Simulation summary

PBEsol on HSE06 geometries predicts that a Ge dangling bond (backed by three Ge) with added F (charge 0; 0.1 Å into the amorphous HfO2 from the interface; nearest its centre are F at 0.9 Å, Ge at 0.9 Å and Ge at 2.6 Å) in a stack of HfO2 on Ge(001) (remark: atoms' shifts narrowly missed their lab check; one small model of the interface; includes a wider rearrangement of the stack; atoms move off their sites) has a defect-induced O 1s BE shift without final-state effects (one atom 3.9 Å from the defect center, lower signed value of the 2 site types there) of 0.12 eV, a defect-induced initial-state O 1s binding-energy shift for one atom 3.9 Å from the defect center (higher-valued of 2 site types at that distance) of 0.22 eV, a defect-induced initial-state Ge 2p core-level shift for one atom 4.0 Å from the defect center of -0.17 eV, a defect-induced initial-state Hf 4f core-level shift for one atom 4.1 Å from the defect center of 0.27 eV, a defect-induced initial-state O 1s core-level shift for one atom 4.2 Å from the defect center of 0.08 eV and a defect-induced initial-state Ge 2p core-level shift for one atom 4.2 Å from the defect center of -0.65 eV.

r2SCAN with semicore states gives an O atom (bonded to 1 In and 2 Ga at 1.82 to 2.11 Å) in indium gallium oxide (amorphous, 1 In per 2 Ga) (pristine structure from quench run 7) (remark: such values missed their lab check; a learned potential made the glass) a ¹⁷O C_Q of 6.02 MHz.

r2SCAN on HSE06 geometries predicts that a Li–In defect pair (Li(i)–In(Hf)) in baddeleyite-type HfO2 (charge -1, spin 1/2, about C1 symmetry, nucleus: Hf with 7 O at 2.04 to 2.24 Å, 3.31 Å from the atom with the most spin) (remark: this charge is never the stable one) has a ∫(ρ↑ − ρ↓) dV over the atom's Voronoi cell of 0.036 electrons.

DD-PBE0 on HSE06 geometries gives an O–Si defect pair (O(i)–Si(C)) in 4H-SiC (P6_3mc) (4H polytype, charge -1, spin 1/2, on the hexagonal site of C, about Cs symmetry, nucleus: Si with 4 C at 1.88 to 1.89 Å, 4.89 Å from the atom with the most spin) (remark: this charge is never the stable one; the isotropic part lacks core polarization) a Fermi-contact hyperfine coupling a for silicon-29 of -26.8 MHz and an axial spin-dipolar term b of the ²⁹Si A-tensor (A∥ = a_iso + 2b) of -2.23 MHz.

PBE0-D3(BJ) on r2SCAN+rVV10 geometries predicts that the reaction Si-O + NH3 → Si-NH2 + H-O of one molecule with one Si-O bond in non-crystalline Hf2Si2O5N2 (reacting bond Si–O, d = 1.61 Å, one site picked for a low TS, attacked Si: 3 O, 1 N neighbours, leaving O: 1 Si, 1 Hf neighbours at 166° to the bond) (remark: barely checked against measurements; a learned potential made the glass; other bonds change too; probably about 0.2 eV too low, to judge by coupled cluster on molecules; the search is unsure in glasses with a metal; the highest of 2 saddles; includes the molecule's move from another atom, where it may react more easily; the attacked bond doesn't fully break; a higher saddle may lie on the way) has a ΔE‡ relative to the molecule's lowest minimum beside the bond of 1.25 eV.

B3LYP-D4/C-PCM predicts that the third transition state in the aqueous cleavage of the Ge-Ge bond of GeH(OH)2-GeH3 (a cluster model of germanium) by NH2O⁻ (3 further explicit waters, etchant at 1 mol/L, associative path; at this point: H transfer) has a r(Ge–Ge_leaving) of 4.267 Å and an absolute value of the imaginary frequency of 1384 cm⁻¹.

transition-state theory on RPBE//r2SCAN+rVV10 gives the etch step (*Ge)Ge(OH)3 + H2O(g) → *GeH + Ge(OH)4(g) (H2O breaking the last Ge-Ge back bond; once the site has reacted with 2 H2O) on H/Ge(111) at a coverage of one H on every top-layer Ge atom (cell area 1.25 nm²) (remark: r2SCAN+rVV10 missed its lab check on barriers) a log₁₀ of the barrier-crossing rate (s⁻¹ per free site) from the gas phase at 25 °C and 1 Torr of -21.3, a log₁₀ of the barrier-crossing rate (s⁻¹ per free site) from the gas phase at 250 °C and 1 Torr of -11.4, a log₁₀ of the barrier-crossing rate (s⁻¹ per free site) from the gas phase at 600 °C and 1 Torr of -6.1 and a log10 of the elementary-step rate constant in s⁻¹ from the adsorbed state at T = 25 °C of -13.1.

a collision-limit estimate on ωB97M(2)//PBE0-D3(BJ) gives the gas-phase reaction GaMe2(iPr) → GaMe2 + iPr (remark: not checked against measurements) a log10(k∞,max/s⁻¹) at 400 °C of -2.7.